First-principles data

* α-gallium nitride, defect pair of substitutional Li on the Ga site and F in an interstitial position ($\mathrm{Li_{Ga}}$–$\mathrm{F_{i}}$), charge -2, spin 1/2, about Cs symmetry, nucleus: Ga with 4 N at 1.88 to 1.97 Å, 1.88 Å from the atom with the most spin: DD-PBE0 on HSE06 geometries nuclear quadrupole coupling constant (NQCC) of gallium-69 19.9 MHz, atomic spin population (Voronoi partitioning) -0.002 electrons
* Cu(dmap)2 adsorbed on Al-terminated θ-CuAl2(001) precovered with 2.7 CH3CH(CH2)CH3 per nm², 1.83 nm² cell, dmap: 1-dimethylamino-2-propoxide: rev-vdW-DF2 (remark: the surface itself rearranges; the layer rearranges into a higher form than its reference, and a lower one may exist; the search may have missed a lower arrangement of the layer) shortest Cu-Al distance (adsorbate Cu, surface Al) 2.33 angstrom, shortest O-Al distance (adsorbate O, surface Al) 1.82 angstrom, shortest N-Al distance (adsorbate N, surface Al) 2.25 angstrom, maximum C-C bond length within the adsorbate 1.53 angstrom, max. Cu-O bond length (adsorbate) 2.22 angstrom, max. C-O bond length (adsorbate) 1.43 angstrom
* Si vacancy near the interface of nitrided SiO2 on Si0.75Ge0.25(110) strained to Si, 8.5 Å into the Si0.75Ge0.25 from interface 1, at a site bonded to 3 Ge + 1 Si: HSE (remark: one site in one model) M$_{tot}$ (spin) for charge state 0 0.00 μ_B, shortest interatomic distance across the vacant site, Si-Ge, for charge state q = 0 2.87 angstrom
* cobalt disilicide (Fm$\bar{3}$m, cubic), Ar interstitial migration, at rest Ar takes a site of Co and pushes that atom out, under 1 bar of Ar, as if the solution stayed dilute and no compound formed: r2SCAN+rVV10 + harmonic transition-state theory on rescaled r2SCAN geometries and vibrations (remark: not checked against measurements; the small cell strains the saddle, raising its energy; one saddle of the network is mostly a move of host atoms, with an assumed prefactor; an unconverged hop may be higher; a lower path may have been missed) log₁₀[Φ/(atoms m⁻¹ s⁻¹)] at 100 °C -126.4, log₁₀[Φ/(atoms m⁻¹ s⁻¹)] at 400 °C -62.9, log₁₀[Φ/(atoms m⁻¹ s⁻¹)] at 800 °C -33.4
* aluminum antimonide (F$\bar{4}$3m, cubic), Cd_Al at the Al core of the 30° Shockley partial dislocation, Burgers vector 1/6⟨112⟩, line along ⟨110⟩, glide plane (111), core structure: glide set, with its core atoms paired along the line, one defect per 17.5 Å of line: HSE06 on r2SCAN geometries (remark: not checked against measurements) ground-state charge of the core-segregated defect with E$_{F}$ at the middle of the band gap -1 e, equilibrium charge state q in the bulk for E$_{F}$ = E$_{VBM}$ + E$_{g}$/2 -1 e
* MoOCl$_{3}$* dissociation to MoCl$_{3}$* + O* on CO/Mo(110) with 10.7 CO species/nm², 1.12 nm² cell: r2SCAN+rVV10//rev-vdW-DF2 (remark: the same calculation in rev-vdW-DF2 missed its lab check on clean surfaces' barriers; an adsorbed state may be short-lived; it may split as it lands; the saddle has no imaginary mode on a rigid slab; an earlier saddle may be higher; the top lies below the separated reactants or products) forward barrier E$_{a}$,fwd, referenced to the adsorbed reactant -0.04 eV
* bare hexagonal La2O3(0001), etch step *OH + *OH → *O + H2O(g) (H2O forming from OH and a neighbouring OH; once the site has reacted with 2 HBr), 1.20 nm² cell: HSE06-D3(BJ)//r2SCAN+rVV10 (remark: not checked against measurements; the initial surface may have a lower form) reaction energy ΔE with the products at infinite separation 1.58 eV
* bare (10$\bar{1}$0) face of beta-Si$_{3}$N$_{4}$, surface N atom (bonded to 3 Si; 2.0 Å below the adsorbate-free surface's top heavy atom; N-Si 1.76 to 1.77 Å) beside intact adsorbed O3, coverage 0.76 per nm²: PBEsol ΔSCF on r2SCAN+rVV10 geometries (remark: its lab check passed, but had no case like this; a bond of the surface opens) N 1s core ionization energy (relative to the vacuum level of the surface with no adsorbate, calibrated using one experimental peak) 403.69 eV, N 1s CLS relative to the substrate component 0.03 eV
* a single Nb adatom at an A step (with a square microfacet) of Ir(111): transition-state theory on r2SCAN+rVV10 (remark: this method missed its lab check on barriers; the prefactor is assumed, and may be tenfold off) exchange-mediated step-descent rate per path, 25 °C 38 s⁻¹, exchange-mediated step-descent rate per path, 100 °C 5900 s⁻¹, exchange-mediated step-descent rate per path, 250 °C 1.9e+06 s⁻¹, exchange-mediated step-descent rate per path, 400 °C 4.6e+07 s⁻¹
* Nb_5 cluster on monolayer MoSe$_{2}$, lowest flat-lying form: r2SCAN+rVV10 (remark: the flat form isn't level) minimum Nb-Nb interatomic distance in the cluster 2.29 angstrom, shortest distance to a surface Se atom 2.51 angstrom, Bader charge transfer from the cluster to the support (positive when the cluster loses electrons) 2.02 e, net Hirshfeld spin moment of the cluster 1.0 μ_B, cluster–substrate binding energy excluding the relaxation of the detached cluster (positive = bound) 5.32 eV
* a-GaZnO (Ga:Zn = 5:1), O atom (of a hydroxyl; neighbours Ga at 1.86 Å (which has 4 O), Ga at 1.90 Å (5 O); H at 0.983 Å; 0.98 Å from the defect) at interstitial H (charge +1; as a hydroxyl; nearest metals Ga at 2.4 Å, Ga at 2.6 Å, Ga at 2.6 Å, Ga at 2.8 Å and Ga at 3.4 Å): r2SCAN with a full core hole (remark: such values missed their lab check; a learned potential made the glass; includes a lasting rearrangement of the glass) O K-edge absorption onset shift relative to the same atom without the defect 1.41 eV, E$_{centroid}$(with defect) − E$_{centroid}$(without defect) for the same atom's O K-edge absorption 0.95 eV
* a-InGaZnO$_{4}$ (cooling rate 3 K/ps), In atom (bonded to 6 O; 3.44 Å from the defect) at an O vacancy with one H 2.3 Å away (charge -1; as H on metal; the missing O was bonded to 2 In and 1 Ga; the metals nearest to the vacant site are Ga at 1.4 Å, In at 1.8 Å, In at 2.2 Å, Ga at 3.3 Å and Zn at 3.5 Å): r²SCAN (remark: not checked against measurements; a learned potential made the glass; metals trap two of the electrons, and in HSE06 such forms are almost never as stable as charge +1; without the cell's charged background, about 0.2 eV higher per unit of positive charge; with the core hole its sign may differ) initial-state contribution to the In 1s binding energy shift from the average over In atoms in the defect-free film -0.17 eV, In 1s binding energy shift without final-state effects, relative to the same atom in the absence of the defect -0.01 eV
* 2H-aluminum nitride, substitutional P on the Al site (PAl), net spin 0 μB at charge +2 and 1 μB at charge +1: r²SCAN (remark: one charge is never the lowest (negative U); from an extrapolated curve; such values missed their lab check) Franck–Condon shift d$_{FC}$ in charge state +1, from the geometry of charge state +2 1.56 eV, Huang-Rhys parameter for charge state +1, from the relaxed geometry of charge state +2 25
* gas-phase oxidative addition MoHCp(CO)2 + N2H4 → MoH(NH2)2Cp(CO)2: ωB97X-D3(BJ) Hirshfeld partial charge on the Mo atom of the first reactant 0.36 e, reacting N–N bond distance in reactant 2 1.42 angstrom, MBO of the reacting N–N bond in reactant 2 1.08, Hirshfeld charge q(N) at the reaction centre of the second reactant -0.23 e
* silicon carbide (P6$_{3}$mc, hexagonal), (0001) cleavage through a layer of interstitial H, 4H polytype, 6.1 H per nm² or 1 per 2 primitive cells of the plane, neutral cell, cut between atomic planes 1.89 Å apart, with Si outermost on one side and C on the other: r²SCAN (remark: on a k-mesh that may miss the band edges) computed band-gap energy at an unrelaxed cleavage opening of 2.2 Å 0.00 eV
* unpassivated Si$_{0.5}$Ge$_{0.5}$(100), p(2×2) buckled-dimer reconstruction, etch step PF3(g) → F (on 1 Si) + PF2 (on 1 Ge) (PF3 breaking its P-F bond), 1.22 nm² cell: RPBE//r2SCAN+rVV10 (remark: not checked against measurements; one random arrangement of the alloy) adsorption energy of the pre-reaction complex (negative if exothermic) -0.19 eV, reaction energy from separated reactants to product -0.89 eV
* hafnium oxide (Pca2$_{1}$, orthorhombic), defect pair of substitutional Al on the Hf site and substitutional F on the O site (AlHf–FO), charge +1, spin 1/2, on the O site with 3 Hf at a mean 2.10 Å, about C1 symmetry, nucleus: Hf with 7 O at 2.01 to 2.30 Å, 2.3 Å from the atom with the most spin: HSE (remark: a lower, rearranged state exists; the electron may be partly the host's own; the isotropic part lacks core polarization) ¹⁷⁷Hf isotropic hyperfine parameter a$_{iso}$ -9.11 MHz, ¹⁷⁷Hf dipolar HFC A$_{dip}$ (A∥ = A$_{iso}$ + 2A_dip) -0.23 MHz
* argutite (germanium dioxide), substitutional Cr on the Ge site (CrGe), charge -1, spin 3/2, about D2h symmetry, nucleus: Ge with 6 O at 1.84 to 1.92 Å, 3.43 Å from the atom with the most spin, mean of 4 alike: PBEsol on HSE06 geometries (remark: the isotropic part lacks core polarization) ⁷³Ge Fermi contact hyperfine interaction -2.23 MHz, ⁷³Ge anisotropic hf coupling A$_{aniso}$ (A∥ = A$_{iso}$ + 2A_aniso) -0.10 MHz
* amorphous In-Zn oxide (In:Zn = 2:1), In atom (bonded to 5 O at 2.13 to 2.22 Å), defect-free, quenched sample 3: HSE06 on r2SCAN geometries (remark: such values missed their lab check, which had only other elements; a learned potential made the glass; the sign means little, as η is near 1) ¹¹⁵In nuclear quadrupole coupling constant (C_Q) -152 MHz
* the reaction 2 NiCp(NO)(g) + 3 Al(CH3)3(g) → Ni2Al3(s) + 2 CpH(g) + HCN(g) + 2 CO(g) + 1/2 N2(g) + 6 CH4(g): optB88-vdW//rev-vdW-DF2 (remark: this method missed its lab check, putting depositions too far uphill) electronic energy change of the reaction, ΔE -5.87 eV, Gibbs free energy of reaction at 200 °C and 1 bar partial pressure of each gas -9.35 eV, Gibbs free energy of reaction at 300 °C and 1 bar partial pressure of each gas -10.03 eV, Gibbs free energy of reaction at 400 °C and 1 bar partial pressure of each gas -10.70 eV
* Ge4Se3S (P-1), Y on Ge's site, an ordered alloy, on the 2i site with 1 S + 2 Se neighbours at a mean 2.53 Å, with the pure elements as reservoirs: r2SCAN+rVV10 with HSE06 band edges (remark: not converged with the cell's size; not checked against measurements) formation energy with the Fermi level at midgap -3.85 eV, lowest-formation-energy charge state at midgap 1 e
* a-In–Ga–Zn–O with cation ratio In:Ga:Zn = 1:3:2, In atom (bonded to 5 O; 2.51 Å from the defect) at an O vacancy (charge +2; the missing O was bonded to 1 In and 2 Ga; nearest metals Ga at 2.4 Å, In at 2.5 Å, Ga at 2.5 Å, Zn at 2.9 Å and Zn at 3.3 Å): r²SCAN (remark: not checked against measurements; a learned potential made the glass; without the cell's charged background, about 0.2 eV higher per unit of positive charge; with the core hole its sign may differ) initial-state contribution to the In 1s binding energy shift from the average over In atoms in the defect-free film 0.50 eV, In 1s binding energy shift without final-state effects, relative to the same atom in the absence of the defect -0.01 eV
* O vacancy near the interface of orthorhombic HfO$_{2}$(100) on amorphous SiO$_{2}$, 3.0 Å into the orthorhombic HfO2 from interface 2, at a site bonded to 4 Hf: HSE (remark: one site in one model; the defect moves or rebonds away from this site; a nearby site is lower; a lower state of another sort isn't counted; this method missed its lab check; includes rebonding) mass-weighted distortion ΔQ (+2/0) 12.1 amu^½ Å
* pristine (110) facet of Nb, ordered monolayer of the carboxylic acid C5H10O2 (R-COOH → RCOO* + ½ H2, R = butyl), 4.34 molecules per nm², 1 per cell: r2SCAN+rVV10 on rev-vdW-DF2 geometries (remark: this kind of calculation missed its lab check; such changes were mostly too negative; a carboxylate has bent over, and binds through its carbon too) WF shift vs. uncoated substrate -1.36 eV
* Al$_{2}$O$_{3}$ (monolayer, structure type α-In$_{2}$Se$_{3}$), in a form that is polar, but stacked as AbBaC, on its own relaxed lattice: LDA (remark: not checked against measurements) relative energy with respect to the polar structure 6.92 meV per 5-atom cell
* cubic yttrium oxide (Ia$\bar{3}$, cubic), substitutional Bi on the Y site (BiY), on the Y site with 6 O neighbours at a mean 2.28 Å, net spin 0 μB at charge 0 and 1 μB at charge -1: HISS + one-dimensional multiphonon theory with HSE06 coupling (remark: one charge is never the lowest (negative U); such values missed their lab check badly, and real capture can be far faster) electron trapping cross-section at room temperature, direct multiphonon mechanism, trap charge 0 before capture 4.8e-15 cm²
* intermediate in the aqueous cleavage of the Si-N bond of SiCl(OH)2-NHSiH3 (a cluster model of nitride with leftover Cl) by HF with HCl, 3 further explicit waters, etchant at 1 mol/L, its parts already together, associative path; at this point: adduct: ωB97M-V/SMD//B3LYP-D4 Si-N WBO (bond to leaving group) 0.47, q$_{IAO}$(central Si) 1.80 e, IAO charge on the leaving N -0.94 e, Wiberg bond order of the new Si–F bond 0.60
* heavily Zn-doped γ-InSe (R3m), [Zn] = 5.3×10²⁰ cm⁻³ (3.12% of In sites), bulk layered crystal, periodic array of neutral dopants, site beside 3 Se and 1 In (in its layer's lower half, along z), at the undoped r2SCAN+rVV10 lattice, site symmetry 3m: r2SCAN on r2SCAN+rVV10 geometries (remark: not checked against measurements; another form is close in energy, and other methods may prefer it) spin–orbit coupling (SOC) contribution to the depth of E$_{F}$ below the valence band top for the pure host with rigid bands at the same hole density 0.013 eV
* gaseous RuH(cyclo[NSiH2NHSiH2])(acac)2(CO), acac: acetylacetonate: ωB97X-D3(BJ) (remark: a species has a lower, rearranged form) electric dipole moment 0.56 D
* gallium arsenide (F$\bar{4}$3m, cubic), zinc interstitial at the As-core Lomer edge dislocation, Burgers vector 1/2⟨110⟩, line along ⟨110⟩, glide plane (001), core structure: 5/7 ring, one defect per 16.0 Å of line: r²SCAN (remark: this method missed its lab check in Si; may be much too strong, as the cell's other dislocations add to the shear; the crystal between the cell's cores is strongly sheared) defect–dislocation binding energy at E$_{F}$ = E$_{V}$ + 0.24 eV, positive for attraction 0.80 eV, defect–dislocation binding energy at E$_{F}$ = E$_{V}$ + 0.37 eV, positive for attraction 1.06 eV
* reaction Ru(C6H6)(chd)* → Ru(cyclo[CCHCHCHCHCH])(chd)* + H* on Ru(10-15) precovered with 1.2 chd per nm², 1.69 nm² cell, chd: 1,3-cyclohexadiene: r2SCAN+rVV10//rev-vdW-DF2 (remark: the same calculation in rev-vdW-DF2 missed its lab check on clean surfaces' barriers; an adsorbate's ring lies on the surface, and has nearly left its metal) forward barrier E$_{a}$,fwd, referenced to the adsorbed reactant 0.70 eV
* monoclinic (P21/c) HfO2 with Ba on 6.25% of the cation sites and compensating vacancies on 3.12% of the O sites, clamped to the polar phase's (111) plane at +2% biaxial strain, in its own lowest orientation, one quasi-random Hf30Ba2O62 cell: GGA-PBEsol (remark: not checked against measurements; the monoclinic phase is strongly distorted) minimum pseudocubic lattice parameter 5.100 angstrom, intermediate pseudo-cubic cell parameter 5.209 angstrom, long-axis lattice parameter of the pseudocubic cell 5.433 angstrom